Calculated properties

| compound | system | functional | absorption coefficient at 589 nm on HSE06's bands [per μm] | electronic permittivity by independent particles on HSE06's bands | Abbe number on HSE06's bands |
|---|---|---|---|---|---|
| phenacite-type Ge3N4 | wavelength: 589 | HSE06 with independent particles | 0 | 4.21 | 36.0 |